Relaxed structures from a DFT study of the reaction NiCp(NO)* → Ni(NO)* + (Cp)* on Ni/Si-terminated NiSi(111) precovered with 5.2 CH3 per nm²

They can include metastable forms and reference structures, such as a clean host or a free molecule. Learned potentials proposed many of the starting structures, and made any amorphous part.

A slab (C6H18Ni42Si48), relaxed in rev-vdW-DF2 with the first 51 atoms held:
114
Lattice="12.2077 0 0 -3.6401 9.4845 0 0 0 25" pbc="T T F"
Si 10.925 0.632 6
Si 5.643 3.794 6
Si 0.36 6.955 6
Ni 10.224 2.833 6.214
Ni 4.942 5.995 6.214
Ni -0.341 9.156 6.214
Si 5.426 0.475 6.349
Si 0.144 3.637 6.349
Si 7.069 6.798 6.349
Si 1.746 1.488 6.425
Si 8.671 4.65 6.425
Si 3.389 7.811 6.425
Ni 3.874 2.291 6.56
Ni -1.409 5.453 6.56
Ni 5.516 8.614 6.56
Si 8.455 1.331 6.774
Si 3.172 4.492 6.774
Si -2.11 7.654 6.774
Ni 6.365 2.25 7.511
Ni 1.083 5.412 7.511
Ni 8.008 8.573 7.511
Ni -0.119 1.743 7.78
Ni 6.806 4.905 7.78
Ni 1.523 8.066 7.78
Si 9.998 2.662 8.517
Si 4.716 5.824 8.517
Si -0.567 8.985 8.517
Ni 2.372 1.702 8.731
Ni 9.297 4.863 8.731
Ni 4.015 8.025 8.731
Si 6.102 0.357 8.942
Si 4.499 2.505 8.866
Si 0.82 3.518 8.942
Si -0.783 5.667 8.866
Si 7.745 6.68 8.942
Si 6.142 8.828 8.866
Ni 8.229 1.16 9.077
Ni 2.947 4.321 9.077
Ni -2.336 7.483 9.077
Si 0.603 0.2 9.291
Si 7.528 3.361 9.291
Si 2.246 6.522 9.291
Ni 10.721 1.119 10.028
Ni 5.438 4.28 10.028
Ni 0.156 7.441 10.028
Ni 4.236 0.612 10.296
Ni -1.046 3.773 10.296
Ni 5.879 6.934 10.296
Si 2.147 1.531 11.033
Si 9.072 4.692 11.033
Si 3.789 7.854 11.033
Ni 1.467 3.73 11.228
Ni 8.363 6.895 11.181
Ni 6.687 0.58 11.312
Si 8.842 1.319 11.418
Si 5.179 2.405 11.378
Si -1.703 7.665 11.413
Si 3.591 4.558 11.458
Si -0.088 5.531 11.464
Si 6.808 8.703 11.467
Ni 0.389 0.009 11.561
Ni 7.337 3.205 11.619
Ni 2.055 6.345 11.592
Si 6.598 5.396 11.742
Si 1.325 8.54 11.727
Si -0.297 2.235 11.788
Ni 9.784 3.118 12.542
Ni -0.818 9.451 12.567
Ni 3.341 2.598 12.796
Ni -1.998 5.744 12.807
Ni 4.381 6.23 12.903
Ni 4.887 8.888 12.853
Ni 5.795 2.345 13.529
Si 8.239 6.725 13.526
Si 1.344 3.464 13.621
Ni 0.481 5.687 13.669
Ni 7.385 8.889 13.661
Ni 1.077 8.181 13.839
Si 0.944 0.1 13.918
Si 9.533 1.187 13.937
Ni 6.602 4.936 13.864
Ni -0.483 1.886 13.972
Si -1.1 7.513 13.997
Si 7.882 2.928 14.068
Si 4.394 4.168 14.12
Si 6.62 0.195 14.187
Si -1.029 4.085 14.186
Si 4.14 0.915 14.259
Si 2.542 6.52 14.276
Si 5.902 7.241 14.32
C 7.86 3.95 15.712
H 7.147 4.815 15.775
C 4.28 4.027 16.028
H 8.856 4.354 15.953
C 7.048 0.174 16.072
C 3.507 0.881 16.063
H 2.627 1.534 16.166
C 2.419 6.481 16.206
C 6.05 7.381 16.223
H 7.821 0.918 16.314
H 4.954 3.209 16.317
H -0.431 9.34 16.331
H 3.272 3.793 16.394
H 3.777 8.678 16.386
H 7.522 3.258 16.5
H 4.635 4.939 16.521
H 1.949 5.529 16.493
H 7.041 7.002 16.514
H 1.733 7.29 16.495
H 6.008 8.441 16.514
H 6.152 0.397 16.669
H 4.269 1.214 16.78
H 3.352 6.599 16.767
H 5.29 6.831 16.793
